First-principles data

crystal	space group	system	theory	remark	result
bare W(110)	-	reaction MoCl5 → MoCl4* + Cl* at a full inhibitor layer of butanethiol (bound by BuSH → C4H9* + S* + ½ H2; 2.7 per nm²), 1.48 nm² cell, gas at 10 Pa	transition-state theory on r²SCAN+rVV10	not checked against measurements; the inhibitors move aside, over an unknown barrier; the product can fall back, so it assumes a further step that takes 1 s; with estimated vibrations	log10 of the net rate per site in s⁻¹ at 250 °C, ignoring competing reactions 0.8; log10 of the net rate per site in s⁻¹ at 400 °C, ignoring competing reactions 0.8; log10 of the net rate per site in s⁻¹ at 550 °C, ignoring competing reactions 0.9
gas-phase reaction Se(NiPr2)2 → Se(NHiPr)(NiPr2) + propene	-	-	ωB97M-V//PBE0-D3(BJ)	not checked against measurements	one-step activation enthalpy at 298 K 268.5 kJ/mol; Gibbs activation energy of the one-step reaction at 298 K and 1 bar 272 kJ/mol; Gibbs activation energy of the one-step reaction at 500 K and 1 bar 273 kJ/mol; Gibbs activation energy of the one-step reaction at 700 K and 1 bar 274 kJ/mol
amorphous InGaZnO4 of low density (4.75 g/cm³)	-	O atom (bonded to 2 In and 1 Ga; 2.99 Å from the defect) at interstitial H (charge -1; as a hydroxyl; nearest metals Ga at 2.3 Å, In at 2.6 Å, Zn at 3.0 Å, Ga at 3.1 Å and In at 3.1 Å)	r2SCAN	not checked against measurements; a learned potential made the glass; metals trap two of the electrons, and in HSE06 such forms are almost never as stable as charge +1; without the cell's charged background, about 0.2 eV higher per unit of positive charge; with the core hole its sign may differ	O 1s XPS binding energy shift (initial-state approximation) referenced to the mean of all O sites in the defect-free film -0.14 eV; initial-state O 1s core-level shift (CLS) from the same atom's binding energy in the pristine structure -0.11 eV
wurtzite AlN with In on 8.33% of the cation sites, with the dopants filling whole columns along c	-	stress-free, Al44In4N48 cell, single domain	r2SCAN	not checked against measurements	elastic tensor component C11 385 GPa; elastic tensor component C12 135 GPa; elastic tensor component C13 103 GPa; elastic tensor component C33 375 GPa; elastic tensor component C44 114 GPa
intermediate of the gas-phase ligand exchange Cu(acac)2 + AlH3 → CuH(acac) + AlH2(acac)	-	doublet, with both the old and the new bonds; acac: acetylacetonate	ωB97X-D3(BJ)	-	S − ΣS(free reactants) at 298 K, 1 bar -143.0 J/(mol K); bond length d_Cu–Al of the additional bond between the two reacting species 2.68 angstrom; Cu-Al MBO (additional reactant–reactant bond) 0.27; overall charge on the first reactant's atoms by Hirshfeld (stockholder) partitioning 0.19 e; net unpaired spin population on the atoms from the first reactant 0.89
CH3NC(CH3)(O)NCH3 adsorbate on Rh(111)	-	-	optB88-vdW//rev-vdW-DF2	the same calculation in rev-vdW-DF2 missed its lab check	energy of formation from CH4(g), NH3(g), H2O(g) and H2(g) 4.06 eV
charge-compensated Ca-doped tetragonal Hf0.5Zr0.5O2 (P42/nmc) with Ca on 3.12% of cation sites and vacancies on 1.56% of O sites	-	εxx = εyy = -3% referred to the polar phase's (111) plane, this phase's own lowest-energy orientation, one SQS realization, Zr16Hf15CaO63	PBEsol	the same calculation in r2SCAN+rVV10 missed its lab check; the tetragonal cell is distorted, and is tetragonal only on average	energy difference from the polar Pca2_1 film, E − E_film(Pca2_1) -31.8 meV per formula unit
cubic CoSi2	Fm-3m, cubic	free-standing (100) slab, 1.24 nm thick,, 9-atomic-layer slab, Si termination on both surfaces, 300 K, current ∥ [011]	RPBE on rescaled r²SCAN geometries	not checked against measurements	ballistic conductance per unit width 13.8 G₀/nm; G_ballistic/A 0.853 ×10¹⁵ S/m²; Sharvin conductance per unit area relative to the bulk value 1.09; relative conductivity σ/σ_bulk (constant-τ approximation, same τ for both) 0.943
ion-pair production in the gas phase (e + GeClBr → GeCl⁺ + Br⁻ + e)	-	-	r²SCAN-D4//ωB97X-D3(BJ)	not checked against measurements	reaction threshold energy from thermochemistry at 0 K 7.71 eV
gas-phase electron-impact dissociative ionization GaH3(PH3) + e⁻ → H⁺ + GaH2(PH3) + 2e⁻	-	-	B2GP-PLYP-D3(BJ)//ωB97X-D3(BJ)	not checked against measurements	reaction threshold energy from thermochemistry at 0 K 16.95 eV
gas-phase dissociation TiCp(OMe) → Ti(OMe) + Cp	-	-	ωB97M-V//ωB97X-D3(BJ)	not checked against measurements; a ground state's spin is unsure	bond cleavage energy at 0 K 4.57 eV
amorphous In-Ga oxide (In:Ga = 2:1)	-	In atom (neighbours O at 2.12, 2.13, 2.18, 2.22 and 2.28 Å; H at 1.95 Å; nearest metal Ga at 2.95 Å; 1.95 Å from the defect) at an O vacancy holding two H (charge 0; as two H on metals; the missing O was bonded to 4 In; nearest metals In at 2.1 Å, In at 2.2 Å, In at 2.6 Å, In at 2.6 Å and In at 3.5 Å)	HSE06 on r²SCAN geometries	such values missed their lab check, which had only other elements; a learned potential made the glass	¹¹⁵In C_Q 230 MHz; EFG asymmetry parameter η 0.73
short-circuited TiN(111)/Al0.67Sc0.33N(0001)/TiN(111) capacitor with a wurtzite film and Ti-terminated electrodes	-	8 cation planes thick, ordered alloy with zigzag chains of the rarer cation, at +2% biaxial strain, rock-salt TiN strained to fit the film, abrupt single-domain model	TASK on r²SCAN+rVV10 geometries	the same calculation in r2SCAN+rVV10 missed its lab check; includes any change in the interface's bonding	change in the interfacial barrier EC − EF on ferroelectric switching (P away from minus toward the electrode) -1.17 eV
cubic Ge	Fd-3m, cubic	Lomer edge dislocation with an Cu interstitial, Burgers vector 1/2⟨110⟩, line along ⟨110⟩, glide plane (001), core structure: 5/7 ring, one defect per 16.1 Å of line	HSE06 on r²SCAN geometries	the same calculation in r2SCAN missed its lab check in Si; an electronic state is unsure; the crystal between the cell's cores is strongly sheared	defect–dislocation binding energy at EF = EV + 0.05 eV, positive for attraction 0.37 eV; defect–dislocation binding energy at EF = EV + 0.14 eV, positive for attraction 0.37 eV
4H-SiC	P6_3mc, hexagonal	B_C-B_C, 4H polytype, charge +1, spin 1/2, on the quasi-cubic site of C and the quasi-cubic site of C, about C1 symmetry, nucleus: C with 4 Si at 1.88 to 1.90 Å, 2.97 Å from the atom with the most spin	HSE06	probably depends on the cell's size	¹³C hyperfine tensor eigenvalue with the smallest absolute value 6.47 MHz; intermediate-magnitude principal value of the ¹³C hyperfine tensor 8.01 MHz; principal ¹³C hyperfine coupling constant of largest magnitude 47.1 MHz; core-polarization contribution to the ¹³C isotropic hyperfine coupling constant -16.1 MHz
zinc-blende Si0.5Ge0.5	-	H_i, an ordered alloy, charge +1, C3v symmetry, local vibrational mode: the highest of 3, an asymmetric Si-H-Ge stretch	r2SCAN	rough, as the stretch pulls hard on its neighbours	harmonic vibrational frequency 2060 cm-1; vibrational wavenumber in the harmonic approximation using a cell with 64 sites and a single k point 2045 cm-1; harmonic LVM frequency ω after D-for-H substitution at the defect 1465 cm-1
Cu2O(100) with 5.6 bridging OH per nm² (a model of copper's native oxide)	-	reaction [C2H5O]* + MoCl5 → Cl* + [C2H5O]MoCl4 at a full inhibitor layer of ethanol (bound by EtOH + OH* → C2H5O* + H2O; 5.6 per nm²), 1.43 nm² cell, gas at 10 Pa	transition-state theory on rev-vdW-DF2//r²SCAN+rVV10	not checked against measurements; from a constrained structure, not a true saddle; the adsorbed precursor is ionized, so this holds only at about one per cell; with estimated vibrations	Arrhenius activation energy at 400 °C, relative to the adsorbed state 1.06 eV; log10 of the forward rate constant from the adsorbed state (s⁻¹) at 400 °C 5.2
solid Ga(CH6N2)(Me)3 (CH6N2 has SMILES CNN)	-	molecular crystal, space group P21/c, Z = 4 in the primitive cell	rev-vdW-DF2	-	mean Ga-C bond length 2.001 angstrom; mean Ga-N bond length 2.149 angstrom; closest approach of nitrogen and hydrogen atoms in different molecules 1.92 angstrom; shortest intermolecular N···N distance 2.97 angstrom; shortest intermolecular H···H distance 2.08 angstrom; closest approach of gallium and carbon atoms in different molecules 4.17 angstrom
hexagonal LuPdAl	P-62m, hexagonal	-	RPBE	not checked against measurements; the phonons aren't converged; the lattice has imaginary phonons at 295 K in one or more functionals	product of bulk resistivity and electron mean free path for current along a, with constant mean free path 19.2 ×10⁻¹⁶ Ω m²; resistivity–mean free path product for transport along c, constant-λ approximation 7.92 ×10⁻¹⁶ Ω m²; ρλ averaged over directions at constant λ 13.0 ×10⁻¹⁶ Ω m²
clean monoclinic HfO2(-111)	-	ordered monolayer of the thiol C18H38S (R-SH → RS* + H*, R = octadecyl, H* on a surface anion)	r²SCAN+rVV10 on rev-vdW-DF2 geometries	this kind of calculation missed its lab check; at one density or more, protons moved, so the layer isn't quite the equation's product	grafting density σ with the lower energy per molecule (tested at 2.29 and 4.58) 2.29 molecules/nm²
free pair of neutral argon and calcium atoms	-	lowest electronic state found, head-on collision, vs. center-of-mass energy	scalar-relativistic CCSD(T)	not checked against measurements	classical turning point at 1 eV 2.389 angstrom; classical turning point at 3 eV 2.033 angstrom; classical turning point at 10 eV 1.682 angstrom; classical turning point at 30 eV 1.351 angstrom; classical turning point at 100 eV 0.985 angstrom; classical turning point at 300 eV 0.725 angstrom
beta-Si3N4	-	C_Si-V_N, charge 0, Cs symmetry, atom: the defect's C, with 3 N as neighbours	RPBE at r²SCAN's lattice	-	highest single-atom vibrational wavenumber with all other atoms frozen 918 cm-1
gas-phase reaction RuO4 + HOSiH2OSiH2OH → RuO3(OSiH2OSiH2OH)(OH)	-	second reactant: a molecular model of a pair of neighbouring silanols; surface modeled: silica	ωB97X-D3(BJ)	-	q(Ru) (Hirshfeld, reactant 1) 1.07 e; H-O distance (shorter reacting bond in the second reactant) 0.96 Å; H-O Mayer bond order (shorter reacting bond in the second reactant) 0.94; H-O distance (longer reacting bond in the second reactant) 0.97 Å; H-O Mayer bond order (longer reacting bond in the second reactant) 0.93
ZnO	-	As_O, charge 0, spin 1/2, about Cs symmetry, nucleus: As with 4 Zn at 2.33 to 2.35 Å, part of the defect and with the most spin	r²SCAN on HSE06 geometries	the isotropic part lacks core polarization; in a test radical the isotropic part was over 25% off the all-electron value	⁷⁵As isotropic hyperfine coupling constant a_iso -42.5 MHz; ⁷⁵As dipolar hyperfine coupling A_dip (A∥ = A_iso + 2A_dip) 193 MHz
clean RuAl(110)	-	surface Al atom (bonded to 6 Ru and 3 Al, and to Cl of the adsorbate; level with the adsorbate-free surface's top heavy atom; one of 3 alike) beside reacted SiMeCl3 (split into CH3Si (on Al and Ru) and 3 × Cl (on Al and Ru)), coverage = 1.00/nm2	r²SCAN on r²SCAN+rVV10 geometries	other products may be lower	Bader effective charge of aluminum in the ground state 1.88 e; Bader charge on core-ionised Al, counting the hole's positive charge 0.56 e; full span of initial-state Al 2p3/2 XPS shifts within the set of like atoms (highest − lowest) 0.29 eV
HCHO/CoSi(100) with mixed Co/Si termination	-	-	detailed balance with unit sticking on optB88-vdW//rev-vdW-DF2	the same calculation in rev-vdW-DF2 missed its lab check on binding energies	lg(k_des/s⁻¹) at T = 200 °C 2.3; lg(k_des/s⁻¹) at T = 300 °C 4.9; lg(k_des/s⁻¹) at T = 400 °C 6.6
CuAu-ordered GaAlAs2	P-4m2	Pb on Al's site, an ordered alloy	HSE06	spin-orbit coupling matters here, and is left out; this method missed its lab check	(+/0) donor level above the valence band 1.48 eV; (+/0) donor level below the conduction band 0.36 eV
amorphous SiO2 with 4.1 OH/nm²	-	band of the C-H stretch of CH2 bonded to C and N (the higher in wavenumber of 2 such; one mode per cell) at the reacting site after the step O-H* + Hf(NEtMe)4 → O-Hf(NEtMe)3* + HNEtMe, simulation cell of 1.5 nm²	r²SCAN+rVV10	not checked against measurements; one small patch, and a learned potential made the glass; the product may have lower forms	IIR per cell (E ⊥ surface) 8.0 km/mol
dissociation of rearranged ScH2(OH)⁺ into ScH(OH)⁺ and H in the gas phase	-	-	ωB97M-V//ωB97X-D3(BJ)	not checked against measurements	D(0 K) 2.20 eV
CH3CHCH2 on β-Mo2N(001) with both Mo and N atoms in the terminating layer	-	-	rev-vdW-DF2	this method missed its lab check on binding energies	Gibbs adsorption energy within the harmonic approximation at 200 °C and 10 Pa -0.22 eV; Gibbs adsorption energy within the harmonic approximation at 300 °C and 10 Pa 0.07 eV; Gibbs adsorption energy within the harmonic approximation at 400 °C and 10 Pa 0.35 eV
RuF + O channel of gas-phase RuOF dissociation	-	-	PBE0-D3(BJ)//ωB97X-D3(BJ)	not checked against measurements; a ground state's spin is unsure	bond cleavage energy at 0 K 4.89 eV
amorphous In-Ga-Zn oxide (In:Ga:Zn = 2:1:1)	-	In atom (bonded to 6 O at 2.13 to 2.32 Å), defect-free, quenched sample 6	r²SCAN with semicore states	such values missed their lab check, which had only other elements; a learned potential made the glass	¹¹⁵In C_Q 153 MHz